First-principles data

Compound  Space group  Case  Method  min. optical phonon freq. at Γ (imag. as negative) [1/cm]
C2 Cr1 La1  Amm2  -  PET-OMat-S (machine-learned potential)  137.9
Zr2PdNi3Al2  P3m1  -  PET-OMat-S (machine-learned potential)  103.2
Ge1 Si5 Sn2  Amm2  -  PBEsol  51.08
Bi1 Ir1 La1 O6  P$\bar{3}$1c  -  SevenNet-l3i5 (machine-learned potential)  58.42
Co2 Ir1 Ni2 Si10  R3m  -  MACE-MPA-0 (machine-learned potential)  50.66
Ni8 Ru1  I4/mmm  -  MACE-MPA-0 (machine-learned potential)  152.7
TaNbAs2  Imm2  +2.4% biaxial strain in the (001) plane, other dimensions held  vdW-DF2  108.0
Br2 H4 K3 Rb3  C2  -  HISS  13.33
Al1 Ga1 Mg1 Se3 Te1  P1  -  PET-MAD-S 1.6 (machine-learned potential)  73.95
Co7 Ga1  I4/mmm  -  MACE-MPA-0 (machine-learned potential)  125.6
MgHg3S4  C2/m  -  PET-OMAD-S (machine-learned potential)  -59.45
Al5 Ir2 Nb1  I4/mmm  -  HSE06  116.8